Relaxed structures from a DFT study of P on In's site near the interface of pseudomorphic In0.5Ga0.5As on InP(001)

They can include metastable forms and reference structures, such as a clean host or a free molecule. Learned potentials proposed many of the starting structures, and made any amorphous part.

A periodic cell (As56Ga24In71P41, charge -1, net moment 1 μB), relaxed in r2SCAN:
192
Lattice="11.8138 0 0 0 11.8138 0 0 0 35.5036" pbc="T T T"
As 4.371 1.569 0.765
As 10.277 1.57 0.766
As 1.529 4.336 0.766
As 7.437 4.337 0.764
As 4.37 7.476 0.766
As 10.278 7.476 0.766
As 1.529 10.243 0.764
As 7.436 10.244 0.767
In -0.001 0.001 2.206
In 5.905 0.002 2.208
Ga 2.952 2.954 2.241
Ga 8.859 2.955 2.241
In -0.001 5.908 2.207
In 5.906 5.908 2.206
Ga 2.951 8.861 2.241
Ga 8.859 8.861 2.241
As 1.602 1.46 3.686
As 7.509 1.462 3.685
As 4.305 4.447 3.685
As 10.211 4.448 3.686
As 1.602 7.368 3.686
As 7.509 7.367 3.686
As 4.304 10.354 3.686
As 10.212 10.354 3.685
In 0.002 2.955 5.142
In 5.909 2.956 5.143
In 0.001 8.862 5.143
In 5.909 8.863 5.142
Ga 2.955 0.001 5.168
Ga 8.862 0.003 5.165
Ga 2.956 5.909 5.166
Ga 8.863 5.909 5.168
As 4.322 1.477 6.616
As 10.228 1.477 6.616
As 1.592 4.432 6.615
As 7.499 4.433 6.617
As 4.322 7.384 6.616
As 10.228 7.385 6.618
As 1.591 10.338 6.617
As 7.499 10.341 6.614
In 0.003 0.002 8.1
In 5.912 0.002 8.099
Ga 2.958 2.956 8.078
Ga 8.866 2.956 8.079
In 0.007 5.91 8.099
In 5.913 5.911 8.1
Ga 2.958 8.862 8.079
Ga 8.864 8.866 8.077
As 1.601 1.488 9.546
As 7.509 1.488 9.547
As 4.318 4.423 9.547
As 10.225 4.423 9.546
As 1.605 7.394 9.549
As 7.507 7.404 9.546
As 4.317 10.328 9.546
As 10.224 10.327 9.55
Ga 2.961 0.002 11.006
Ga 8.866 0.001 11.012
In 0.006 2.954 11.034
In 5.915 2.958 11.033
Ga 2.965 5.909 11.013
Ga 8.872 5.921 11.002
In 0.01 8.861 11.038
In 5.907 8.862 11.041
As 4.322 1.461 12.476
As 10.233 1.458 12.479
As 1.6 4.447 12.478
As 7.503 4.468 12.463
As 4.321 7.367 12.493
As 10.238 7.365 12.483
As 1.606 10.355 12.479
As 7.498 10.36 12.482
Ga 2.963 2.955 13.925
Ga 8.868 2.977 13.898
Ga 2.956 8.862 13.944
Ga 8.867 8.864 13.923
In 5.905 0.004 13.99
In 0.022 5.906 13.994
In 5.928 5.917 13.996
In 0.01 11.805 13.984
As 1.614 1.502 15.41
As 7.503 1.55 15.377
As 4.319 4.399 15.412
As 10.233 4.388 15.402
As 1.597 7.426 15.438
As 7.548 7.399 15.413
As 4.324 10.297 15.431
As 10.24 10.289 15.4
Ga 8.839 0.001 16.766
Ga 2.97 5.911 16.845
In 0.018 2.951 16.919
In 5.906 2.953 16.935
Ga 8.99 5.957 16.877
In 5.988 8.883 16.927
Ga 2.95 11.803 16.854
In 11.705 8.744 16.985
As 4.363 1.363 18.346
As 10.243 1.375 18.296
As 7.489 4.543 18.298
As 1.536 4.556 18.332
As 4.394 7.314 18.323
As 1.507 10.388 18.295
As 7.576 10.419 18.329
As 10.016 7.459 18.491
In 11.705 5.992 19.805
In 2.938 2.956 19.88
In 8.852 2.954 19.885
In 6.003 5.976 19.9
In 2.943 8.865 19.885
In 11.717 11.719 19.875
In 5.97 11.762 19.896
P 8.223 9.454 20.696
P 1.414 1.438 21.348
P 1.446 7.373 21.343
P 7.371 1.496 21.387
P 10.38 4.4 21.354
P 4.474 4.451 21.356
P 10.2 10.216 21.434
P 4.449 10.307 21.376
P 7.493 7.47 21.477
In 2.943 5.904 22.811
In 2.937 11.795 22.808
In 8.827 0.016 22.888
In 0.002 2.934 22.859
In 5.896 2.958 22.862
In 8.929 5.85 22.863
In 11.799 8.784 22.869
In 5.894 8.865 22.916
P 4.404 1.464 24.319
P 1.481 4.427 24.324
P 7.377 4.437 24.34
P 1.443 10.335 24.309
P 10.326 1.493 24.36
P 4.385 7.37 24.351
P 10.33 7.355 24.383
P 7.365 10.352 24.386
In 5.877 0.011 25.828
In 11.801 -0.001 25.807
In 2.946 2.947 25.803
In 8.845 2.962 25.827
In 0.011 5.885 25.828
In 5.888 5.909 25.808
In 2.915 8.862 25.806
In 8.845 8.861 25.829
P 1.467 1.472 27.292
P 7.366 1.48 27.305
P 4.422 4.424 27.293
P 10.33 4.429 27.31
P 1.465 7.379 27.308
P 7.365 7.376 27.3
P 4.4 10.335 27.294
P 10.334 10.337 27.3
In 2.938 0 28.776
In 11.806 2.945 28.771
In 5.895 2.956 28.776
In 2.95 5.903 28.772
In 8.85 5.908 28.777
In 5.888 8.861 28.763
In 11.802 8.858 28.776
In 8.848 11.812 28.769
P 1.474 4.418 30.25
P 7.375 10.326 30.246
P 4.413 1.483 30.253
P 10.321 1.48 30.252
P 7.38 4.422 30.256
P 4.417 7.39 30.253
P 10.32 7.392 30.257
P 1.471 10.327 30.256
In 5.899 -0.001 31.705
In 2.945 2.953 31.749
In 8.854 2.952 31.748
In 5.9 5.909 31.71
In 11.807 5.905 31.705
In 2.946 8.859 31.748
In 8.848 8.862 31.748
In 11.804 11.812 31.71
P 1.463 1.452 33.208
P 7.371 1.451 33.207
P 4.43 4.453 33.208
P 10.338 4.452 33.207
P 1.464 7.358 33.207
P 7.37 7.361 33.21
P 4.43 10.359 33.207
P 10.333 10.359 33.209
In 2.949 0 34.713
In 8.854 0.001 34.716
In 5.902 2.954 34.66
In 11.809 2.954 34.662
In 2.948 5.907 34.715
In 8.857 5.907 34.713
In 5.901 8.862 34.663
In 11.808 8.86 34.66

A periodic cell (As56Ga24In71P41, charge +2), relaxed in HSE06:
192
Lattice="11.8138 0 0 0 11.8138 0 0 0 35.5036" pbc="T T T"
As 4.372 1.562 0.744
As 10.279 1.56 0.743
As 1.527 4.338 0.744
As 7.434 4.34 0.742
As 4.373 7.468 0.743
As 10.279 7.468 0.744
As 1.526 10.245 0.742
As 7.434 10.245 0.744
Ga 2.95 2.95 2.22
Ga 8.857 2.95 2.22
In 5.903 5.904 2.188
In 11.81 5.903 2.188
Ga 2.95 8.857 2.22
Ga 8.857 8.857 2.221
In 5.903 11.81 2.188
In 11.81 11.81 2.188
As 1.594 1.457 3.675
As 7.501 1.456 3.676
As 4.305 4.443 3.675
As 10.213 4.444 3.676
As 1.593 7.364 3.676
As 7.501 7.364 3.675
As 10.213 10.35 3.675
As 4.307 10.35 3.676
In 5.902 2.949 5.126
In 11.812 2.951 5.126
In 5.905 8.857 5.127
In 11.809 8.857 5.127
Ga 2.949 5.903 5.153
Ga 8.856 5.904 5.154
Ga 2.95 11.811 5.153
Ga 8.857 11.809 5.154
As 4.318 1.476 6.62
As 10.227 1.475 6.615
As 1.581 4.424 6.62
As 7.486 4.425 6.615
As 4.319 7.382 6.615
As 10.223 7.384 6.62
As 1.581 10.332 6.615
As 7.49 10.329 6.62
Ga 2.95 2.95 8.078
Ga 8.857 2.95 8.067
In 5.901 5.902 8.083
In 11.809 5.905 8.085
Ga 2.95 8.857 8.068
Ga 8.857 8.857 8.082
In -0.001 11.812 8.083
In 5.905 11.809 8.085
As 1.587 1.477 9.565
As 7.498 1.481 9.556
As 4.313 4.424 9.565
As 10.216 4.42 9.556
As 1.59 7.387 9.556
As 7.489 7.379 9.566
As 4.311 10.327 9.556
As 10.225 10.335 9.566
Ga 8.861 0.008 11.011
In 5.908 2.948 11.023
In 11.806 2.952 11.023
Ga 2.945 5.907 11.011
Ga 8.853 5.893 11.011
In 0.009 8.863 11.025
In 5.892 8.852 11.025
Ga 2.955 11.808 11.011
As 4.324 1.46 12.499
As 10.223 1.478 12.518
As 1.577 4.441 12.499
As 7.491 4.422 12.518
As 4.302 7.371 12.515
As 10.227 7.367 12.483
As 1.598 10.343 12.515
As 7.487 10.348 12.483
Ga 2.95 2.95 13.92
Ga 8.857 8.857 13.896
In 0.014 0.012 13.972
Ga 8.857 2.95 13.98
In 5.887 5.888 13.972
In 11.802 5.908 13.972
Ga 2.95 8.857 13.973
In 5.913 11.807 13.972
As 1.605 1.508 15.437
As 4.296 4.392 15.437
As 7.494 7.418 15.404
As 10.221 10.296 15.405
As 7.503 1.45 15.481
As 10.211 4.45 15.481
As 1.554 7.402 15.469
As 4.347 10.312 15.469
Ga 2.974 0.013 16.858
In 5.896 2.939 16.913
In 0.005 2.962 16.913
Ga 2.927 5.888 16.858
Ga 8.783 5.939 16.878
In 5.915 8.801 16.941
In 11.799 8.913 16.942
Ga 8.931 11.774 16.878
As 10.272 1.394 18.349
As 7.442 4.506 18.349
As 4.402 1.354 18.367
As 1.499 4.546 18.367
As 4.337 7.282 18.35
As 1.564 10.432 18.35
As 10.157 7.437 18.511
As 7.558 10.277 18.511
In 2.95 2.95 19.902
In 8.857 2.95 19.909
In 5.928 5.934 19.892
In 2.95 8.857 19.911
P 8.857 8.857 19.926
In 11.787 11.78 19.892
In 11.801 5.926 20.011
In 5.914 11.788 20.011
P 7.546 7.576 21.235
P 10.168 10.138 21.235
P 1.435 1.461 21.379
P 7.371 1.509 21.397
P 4.466 4.439 21.38
P 10.344 4.391 21.397
P 1.488 7.401 21.409
P 4.413 10.313 21.408
In 8.923 5.928 22.842
In 8.791 11.786 22.842
In 2.93 0.006 22.868
In 0.008 2.934 22.899
In 5.893 2.966 22.899
In 2.971 5.894 22.868
In 11.779 8.791 22.878
In 5.936 8.923 22.878
P 10.324 1.42 24.289
P 4.415 1.473 24.332
P 1.486 4.427 24.332
P 7.39 4.48 24.289
P 4.475 7.379 24.291
P 1.426 10.335 24.291
P 10.323 7.374 24.37
P 7.391 10.34 24.37
In 5.887 0.013 25.838
In 2.95 2.95 25.833
In 8.857 2.95 25.773
In 0.013 5.887 25.838
In 5.914 5.912 25.826
In 2.95 8.857 25.771
In 11.8 11.802 25.826
In 8.857 8.857 25.865
P 1.466 1.467 27.275
P 7.384 1.491 27.264
P 4.434 4.433 27.275
P 10.33 4.409 27.264
P 1.49 7.386 27.263
P 7.376 7.377 27.298
P 4.41 10.328 27.263
P 10.338 10.337 27.298
In 8.852 0.01 28.771
In 11.807 2.944 28.768
In 5.907 2.956 28.768
In 2.956 5.907 28.768
In 8.862 5.89 28.771
In 0.01 8.852 28.769
In 5.889 8.861 28.769
In 2.944 11.807 28.768
P 4.422 1.48 30.221
P 10.327 1.482 30.235
P 1.478 4.42 30.221
P 7.387 4.418 30.235
P 4.419 7.389 30.235
P 10.335 7.381 30.223
P 1.48 10.325 30.235
P 7.378 10.332 30.223
In 5.9 -0.001 31.698
In 8.857 2.95 31.742
In 2.95 2.95 31.729
In -0.001 5.901 31.698
In 5.904 5.905 31.7
In 2.95 8.857 31.742
In 8.857 8.857 31.723
In 11.809 11.809 31.7
P 1.469 1.453 33.182
P 7.372 1.451 33.186
P 4.431 4.447 33.182
P 10.341 4.449 33.186
P 1.467 7.357 33.186
P 7.377 7.362 33.181
P 4.433 10.357 33.186
P 10.336 10.352 33.181
In 11.811 2.949 34.645
In 5.902 2.951 34.645
In 5.905 8.857 34.644
In 11.808 8.856 34.644
In 2.95 5.902 34.693
In 8.857 5.905 34.691
In 2.949 11.812 34.693
In 8.856 11.808 34.691

A periodic cell (As56Ga24In71P41, charge +1, net moment 1 μB), relaxed in HSE06:
192
Lattice="11.8138 0 0 0 11.8138 0 0 0 35.5036" pbc="T T T"
As 4.374 1.569 0.747
As 10.281 1.568 0.746
As 1.529 4.346 0.747
As 7.436 4.347 0.746
As 4.375 7.476 0.746
As 10.281 7.476 0.748
As 1.528 10.253 0.746
As 7.435 10.253 0.748
In 5.904 0.003 2.192
In 11.811 0.002 2.192
Ga 2.951 2.955 2.224
Ga 8.858 2.955 2.223
In 5.904 5.909 2.192
In 11.811 5.909 2.192
Ga 2.951 8.862 2.223
Ga 8.858 8.862 2.224
As 1.598 1.459 3.677
As 7.505 1.458 3.677
As 4.31 4.445 3.677
As 10.217 4.444 3.676
As 1.598 7.366 3.677
As 7.505 7.366 3.677
As 4.311 10.351 3.677
As 10.217 10.352 3.677
In 0.001 2.951 5.131
In 5.907 2.95 5.13
In 0 8.857 5.13
In 5.909 8.857 5.132
Ga 2.954 5.903 5.157
Ga 8.861 5.903 5.156
Ga 2.954 11.81 5.156
Ga 8.861 11.809 5.158
As 4.326 1.471 6.616
As 10.234 1.471 6.617
As 1.588 4.421 6.619
As 7.495 4.422 6.615
As 4.327 7.378 6.617
As 10.233 7.376 6.616
As 1.588 10.329 6.615
As 7.497 10.326 6.621
Ga 2.957 2.943 8.078
Ga 8.864 2.944 8.074
In 0.003 5.898 8.092
In 5.911 5.897 8.09
Ga 8.867 8.846 8.08
Ga 2.957 8.852 8.074
In 0.005 11.805 8.09
In 5.91 11.805 8.09
As 1.599 1.468 9.56
As 7.505 1.471 9.555
As 4.324 4.411 9.558
As 10.227 4.41 9.558
As 1.599 7.379 9.556
As 7.505 7.371 9.562
As 4.32 10.319 9.556
As 10.235 10.315 9.559
In 0.004 2.937 11.028
In 5.916 2.94 11.03
Ga 2.96 5.894 11.011
Ga 8.866 5.884 11.021
In 0.017 8.849 11.037
In 5.911 8.845 11.026
Ga 2.962 11.798 11.018
Ga 8.868 11.796 11.005
As 4.335 1.446 12.5
As 10.239 1.435 12.494
As 1.594 4.427 12.49
As 7.504 4.41 12.514
As 4.331 7.354 12.498
As 10.236 7.357 12.494
As 1.609 10.331 12.516
As 7.495 10.339 12.49
Ga 2.962 2.937 13.926
Ga 8.87 2.901 13.949
Ga 8.863 8.85 13.92
In 0.009 5.89 13.976
In 5.913 5.887 13.983
Ga 2.984 8.842 13.958
In 0.013 11.797 13.99
In 5.917 11.795 13.993
As 1.616 1.485 15.433
As 4.32 4.38 15.43
As 10.234 4.371 15.418
As 1.602 7.39 15.434
As 7.519 7.396 15.423
As 10.227 10.28 15.432
As 7.515 1.442 15.483
As 4.359 10.287 15.478
Ga 8.878 5.883 16.831
In 0.021 2.94 16.916
In 5.913 2.936 16.93
Ga 2.956 5.882 16.852
In 11.81 8.829 16.93
Ga 2.968 11.798 16.87
Ga 8.917 11.76 16.912
In 5.957 8.809 16.974
As 7.457 4.527 18.336
As 1.526 10.418 18.348
As 4.395 1.353 18.364
As 10.27 1.399 18.363
As 1.539 4.518 18.351
As 4.345 7.292 18.356
As 10.23 7.293 18.369
As 7.529 10.327 18.553
In 2.969 2.952 19.904
In 8.849 2.97 19.914
In 11.807 5.91 19.938
In 5.96 5.971 19.905
In 2.937 8.868 19.912
In 11.765 11.776 19.925
In 5.899 -0.001 20.023
P 8.859 8.914 19.991
P 7.501 7.63 21.295
P 10.135 10.241 21.337
P 1.428 1.485 21.383
P 7.355 1.541 21.416
P 10.339 4.425 21.394
P 4.464 4.473 21.378
P 1.447 7.414 21.391
P 4.392 10.333 21.42
In 8.902 5.974 22.825
In 2.915 0.03 22.872
In 8.786 0.039 22.889
In 5.881 3.004 22.904
In 11.806 2.967 22.893
In 2.949 5.93 22.851
In 11.753 8.837 22.866
In 5.907 8.943 22.9
P 4.405 1.5 24.339
P 10.319 1.482 24.332
P 1.478 4.456 24.333
P 7.386 4.514 24.298
P 4.439 7.405 24.312
P 1.415 10.357 24.304
P 10.315 7.401 24.373
P 7.37 10.375 24.388
In 5.874 0.042 25.846
In 11.791 0.017 25.829
In 2.939 2.977 25.83
In 8.845 2.999 25.792
In 0.002 5.916 25.831
In 5.899 5.939 25.822
In 2.93 8.884 25.783
In 8.844 8.884 25.857
P 1.46 1.493 27.285
P 7.374 1.521 27.276
P 10.325 4.447 27.284
P 4.425 4.456 27.283
P 1.475 7.407 27.278
P 7.365 7.402 27.303
P 4.397 10.354 27.277
P 10.327 10.361 27.304
In 2.935 0.018 28.774
In 8.843 0.033 28.77
In 5.896 2.98 28.772
In 11.799 2.969 28.77
In 2.946 5.929 28.769
In 8.851 5.922 28.776
In 5.881 8.885 28.77
In 11.81 8.876 28.773
P 4.416 1.5 30.232
P 10.321 1.502 30.241
P 1.473 4.44 30.231
P 7.381 4.44 30.243
P 4.414 7.408 30.241
P 10.327 7.405 30.236
P 1.472 10.345 30.243
P 7.373 10.353 30.229
In 5.895 0.017 31.701
In 11.802 0.014 31.703
In 2.944 2.968 31.733
In 8.851 2.969 31.743
In 5.898 5.924 31.703
In 11.807 5.919 31.701
In 2.944 8.875 31.743
In 8.849 8.878 31.729
P 1.465 1.467 33.188
P 7.37 1.466 33.191
P 4.429 4.462 33.188
P 10.338 4.463 33.191
P 1.464 7.372 33.192
P 7.374 7.377 33.187
P 4.43 10.371 33.191
P 10.333 10.368 33.188
In 5.899 2.963 34.647
In 11.808 2.962 34.648
In 5.902 8.871 34.647
In 11.805 8.869 34.647
In 2.946 0.01 34.695
In 8.852 0.008 34.695
In 2.947 5.915 34.696
In 8.854 5.918 34.694

A periodic cell (As56Ga24In71P41), relaxed in HSE06:
192
Lattice="11.8138 0 0 0 11.8138 0 0 0 35.5036" pbc="T T T"
As 4.374 1.564 0.744
As 10.281 1.563 0.743
As 1.529 4.34 0.743
As 7.436 4.341 0.742
As 4.374 7.47 0.742
As 10.281 7.47 0.744
As 1.528 10.248 0.743
As 7.435 10.248 0.745
Ga 2.95 2.946 2.221
Ga 8.857 2.945 2.219
In 5.902 5.9 2.188
In 11.81 5.9 2.189
Ga 2.95 8.852 2.22
Ga 8.856 8.853 2.221
In 5.902 11.807 2.19
In 11.809 11.806 2.189
As 1.599 1.445 3.671
As 7.508 1.444 3.672
As 4.312 4.431 3.672
As 10.22 4.428 3.67
As 1.601 7.351 3.671
As 7.506 7.351 3.671
As 4.312 10.336 3.671
As 10.218 10.337 3.673
In 0.001 2.932 5.13
In 5.908 2.933 5.128
Ga 8.862 5.882 5.149
In 0.002 8.839 5.128
In 5.908 8.839 5.13
Ga 2.955 5.885 5.156
Ga 2.954 11.791 5.151
Ga 8.862 11.79 5.157
As 4.329 1.447 6.606
As 10.238 1.447 6.612
As 1.592 4.4 6.612
As 7.5 4.399 6.608
As 10.239 7.347 6.604
As 4.331 7.355 6.612
As 1.592 10.307 6.608
As 7.501 10.302 6.614
Ga 2.96 2.915 8.072
Ga 8.866 2.918 8.073
In 0.005 5.871 8.093
In 5.916 5.872 8.089
Ga 2.96 8.827 8.073
Ga 8.872 8.811 8.069
In 0.007 11.777 8.09
In 5.91 11.778 8.087
As 7.509 1.439 9.545
As 4.331 4.377 9.544
As 1.604 7.35 9.549
As 10.244 10.267 9.541
As 1.607 1.438 9.552
As 10.234 4.378 9.553
As 7.516 7.34 9.553
As 4.325 10.289 9.551
In 0.009 2.901 11.029
In 5.918 2.905 11.028
Ga 2.97 5.859 11.002
Ga 8.874 5.85 11.025
In 0.024 8.814 11.045
In 5.92 8.812 11.022
Ga 8.87 11.742 10.984
Ga 2.965 11.766 11.021
As 4.343 1.408 12.497
As 10.252 1.357 12.454
As 1.608 4.391 12.475
As 7.512 4.368 12.502
As 4.345 7.314 12.479
As 10.242 7.324 12.497
As 1.621 10.295 12.515
As 7.496 10.308 12.484
Ga 8.876 2.808 13.899
Ga 2.97 2.901 13.928
Ga 8.861 8.82 13.929
In 0.028 5.851 13.975
In 5.926 5.855 13.98
Ga 3.01 8.803 13.955
In 0.012 11.746 14.003
In 5.915 11.754 14.008
As 10.265 4.242 15.321
As 1.628 1.437 15.426
As 4.335 4.344 15.421
As 7.542 7.339 15.414
As 1.627 7.361 15.414
As 10.233 10.236 15.445
As 7.522 1.402 15.48
As 4.378 10.234 15.495
Ga 8.976 5.771 16.73
Ga 2.975 5.856 16.842
In 0.041 2.902 16.913
In 5.921 2.902 16.938
In 11.775 8.705 16.939
Ga 2.958 11.742 16.882
Ga 8.918 11.722 16.934
In 6.02 8.776 17.003
As 1.556 4.496 18.338
As 7.471 4.522 18.295
As 10.139 7.198 18.267
As 1.469 10.377 18.336
As 4.384 1.325 18.361
As 10.27 1.391 18.368
As 4.35 7.287 18.355
As 7.549 10.323 18.601
In 11.755 5.925 19.827
In 2.988 2.957 19.896
In 8.838 2.98 19.906
In 6.012 6.001 19.89
In 2.917 8.866 19.903
In 5.904 11.808 20.023
In 11.752 11.774 19.954
P 8.929 8.99 20.092
P 7.492 7.683 21.325
P 1.428 1.509 21.381
P 7.333 1.568 21.424
P 4.467 4.513 21.361
P 10.332 4.452 21.373
P 1.386 7.421 21.355
P 4.373 10.341 21.418
P 10.107 10.378 21.466
In 2.921 5.967 22.812
In 8.889 6.011 22.799
In 2.908 0.049 22.866
In 5.865 3.042 22.895
In 11.795 3.002 22.875
In 11.733 8.884 22.853
In 5.891 8.957 22.902
In 8.772 0.142 22.963
P 4.397 1.525 24.339
P 1.473 4.485 24.323
P 7.379 4.546 24.296
P 4.407 7.427 24.312
P 1.41 10.38 24.312
P 10.322 1.563 24.384
P 10.309 7.425 24.368
P 7.348 10.408 24.398
In 11.784 0.044 25.826
In 5.858 0.066 25.849
In 2.927 3.002 25.816
In 8.831 3.059 25.814
In 11.809 5.942 25.817
In 5.88 5.964 25.806
In 2.916 8.907 25.784
In 8.832 8.908 25.84
P 1.456 1.517 27.29
P 7.366 1.547 27.281
P 4.417 4.474 27.281
P 10.325 4.489 27.303
P 1.465 7.427 27.283
P 7.353 7.423 27.297
P 4.385 10.375 27.286
P 10.318 10.38 27.301
In 2.925 0.037 28.774
In 8.834 0.051 28.762
In 5.885 2.999 28.769
In 11.792 2.989 28.766
In 2.938 5.945 28.762
In 8.838 5.954 28.777
In 5.873 8.902 28.763
In 11.798 8.894 28.766
P 4.41 1.515 30.236
P 10.316 1.515 30.24
P 1.47 4.453 30.233
P 7.375 4.456 30.243
P 4.409 7.42 30.24
P 10.32 7.425 30.243
P 1.464 10.358 30.244
P 7.368 10.366 30.229
In 5.889 0.026 31.696
In 11.794 0.024 31.699
In 2.937 2.979 31.732
In 8.843 2.979 31.736
In 5.89 5.934 31.7
In 11.799 5.93 31.696
In 2.936 8.883 31.737
In 8.841 8.892 31.728
P 1.462 1.472 33.187
P 7.368 1.471 33.189
P 4.426 4.467 33.188
P 10.335 4.467 33.189
P 1.461 7.377 33.19
P 7.37 7.382 33.187
P 4.427 10.375 33.189
P 10.33 10.375 33.19
In 5.895 2.964 34.644
In 11.803 2.963 34.644
In 5.896 8.872 34.644
In 11.801 8.87 34.643
In 2.941 0.01 34.691
In 8.847 0.01 34.693
In 2.942 5.916 34.692
In 8.849 5.918 34.69

A periodic cell (As56Ga24In71P41, charge -1, net moment 1 μB), relaxed in HSE06:
192
Lattice="11.8138 0 0 0 11.8138 0 0 0 35.5036" pbc="T T T"
As 4.378 1.564 0.746
As 10.284 1.564 0.744
As 1.532 4.342 0.744
As 7.439 4.341 0.745
As 4.378 7.471 0.744
As 10.285 7.47 0.746
As 1.532 10.248 0.745
As 7.439 10.249 0.745
Ga 2.953 2.952 2.222
Ga 8.86 2.951 2.222
In 0 5.904 2.192
In 5.906 5.905 2.19
Ga 2.954 8.858 2.222
Ga 8.86 8.859 2.222
In -0.001 11.812 2.19
In 5.906 11.812 2.191
As 1.595 1.46 3.671
As 7.503 1.46 3.672
As 4.308 4.444 3.672
As 10.215 4.443 3.672
As 1.597 7.367 3.672
As 7.503 7.366 3.671
As 4.308 10.351 3.672
As 10.215 10.351 3.672
In 5.904 2.951 5.132
In 11.811 2.95 5.133
In 5.905 8.858 5.133
In 11.811 8.857 5.132
Ga 2.951 5.905 5.156
Ga 8.857 5.903 5.154
Ga 2.95 11.811 5.155
Ga 8.857 11.811 5.156
As 4.318 1.474 6.608
As 10.225 1.473 6.61
As 1.58 4.428 6.609
As 7.487 4.428 6.609
As 4.319 7.382 6.61
As 10.225 7.379 6.607
As 1.58 10.335 6.609
As 7.487 10.335 6.61
Ga 2.948 2.95 8.075
Ga 8.854 2.95 8.076
In 5.903 5.904 8.094
In 11.807 5.904 8.094
Ga 2.948 8.858 8.075
Ga 8.855 8.854 8.074
In 5.899 11.81 8.094
In 11.806 11.809 8.095
As 1.584 1.482 9.546
As 7.49 1.482 9.545
As 4.309 4.419 9.545
As 10.215 4.418 9.547
As 1.584 7.391 9.545
As 7.491 7.391 9.549
As 4.306 10.327 9.549
As 10.217 10.318 9.546
In 11.805 2.949 11.034
In 5.9 2.952 11.034
Ga 2.945 5.904 11.01
Ga 8.854 5.904 11.015
In 5.897 8.859 11.038
In 11.812 8.857 11.041
Ga 2.941 11.81 11.017
Ga 8.847 11.799 11.006
As 10.221 1.44 12.469
As 4.309 1.461 12.483
As 1.579 4.443 12.482
As 7.482 4.446 12.485
As 4.305 7.367 12.484
As 10.226 7.362 12.487
As 1.58 10.351 12.498
As 7.477 10.353 12.489
Ga 8.851 2.929 13.91
Ga 2.942 2.951 13.936
Ga 8.853 8.855 13.934
In 5.884 0 13.999
In 0 5.902 13.996
In 5.895 5.914 13.99
Ga 2.949 8.857 13.955
In 11.791 11.802 14.002
As 1.581 1.504 15.424
As 7.482 1.515 15.415
As 4.296 4.407 15.422
As 10.221 4.359 15.389
As 1.577 7.419 15.443
As 7.475 7.428 15.412
As 4.312 10.297 15.449
As 10.176 10.323 15.425
Ga 8.879 5.904 16.785
In 5.887 2.955 16.929
In 11.812 2.953 16.947
Ga 2.955 5.916 16.874
In 11.731 8.835 16.937
Ga 2.935 11.809 16.863
Ga 8.729 11.761 16.897
In 6.012 8.976 16.995
As 10.233 1.367 18.317
As 7.473 4.524 18.315
As 4.401 7.337 18.315
As 10.142 7.311 18.349
As 1.509 10.4 18.341
As 4.371 1.359 18.351
As 1.535 4.54 18.366
As 7.696 10.254 18.51
In 6.011 11.73 19.82
In 2.965 2.952 19.898
In 8.867 2.95 19.904
In 6.003 5.999 19.889
In 11.744 5.962 19.912
In 2.962 8.854 19.904
In 11.717 11.743 19.915
P 9.495 8.268 20.707
P 1.433 1.453 21.369
P 7.341 1.502 21.368
P 10.347 4.411 21.4
P 4.491 4.469 21.361
P 1.457 7.41 21.388
P 7.521 7.501 21.447
P 4.459 10.348 21.358
P 10.228 10.249 21.49
In 2.961 0.001 22.823
In 2.968 5.923 22.818
In 8.79 0.051 22.874
In 0.009 2.948 22.869
In 5.904 2.971 22.865
In 8.894 5.893 22.896
In 0.009 8.851 22.921
In 5.921 8.935 22.876
P 4.424 1.48 24.33
P 10.342 1.469 24.344
P 1.499 4.441 24.325
P 4.462 7.386 24.315
P 7.394 4.415 24.363
P 10.353 7.369 24.392
P 1.517 10.348 24.355
P 7.387 10.363 24.39
In 5.893 0.022 25.83
In 8.873 2.945 25.826
In 2.959 2.959 25.805
In 0.028 5.895 25.83
In 5.918 5.907 25.807
In 2.989 8.859 25.806
In 8.874 8.859 25.832
In 0.016 11.81 25.808
P 1.483 1.482 27.291
P 7.389 1.478 27.307
P 4.437 4.434 27.29
P 10.352 4.425 27.302
P 1.504 7.385 27.293
P 7.385 7.383 27.299
P 4.439 10.34 27.306
P 10.353 10.344 27.299
In 2.954 0.003 28.766
In 0.009 2.949 28.77
In 5.912 2.961 28.765
In 2.967 5.906 28.77
In 8.87 5.907 28.763
In 0.016 8.858 28.758
In 5.916 8.862 28.77
In 8.868 11.812 28.771
P 4.431 1.487 30.241
P 10.338 1.483 30.248
P 1.49 4.423 30.244
P 7.396 4.427 30.244
P 4.434 7.392 30.248
P 10.343 7.392 30.238
P 1.487 10.331 30.244
P 7.397 10.329 30.248
In 5.911 0.001 31.695
In 2.96 2.953 31.734
In 8.865 2.954 31.734
In 0.006 5.907 31.695
In 5.915 5.908 31.7
In 2.959 8.861 31.734
In 8.87 8.858 31.732
In 0.004 11.811 31.699
P 1.476 1.455 33.192
P 7.381 1.456 33.192
P 4.441 4.452 33.193
P 10.347 4.452 33.191
P 1.475 7.363 33.192
P 7.385 7.363 33.193
P 4.44 10.36 33.192
P 10.347 10.357 33.194
In 0.003 2.952 34.644
In 5.91 2.952 34.645
In 0.003 8.858 34.646
In 5.911 8.86 34.643
In 2.956 -0.001 34.693
In 2.956 5.906 34.691
In 8.864 5.905 34.693
In 8.862 11.812 34.691
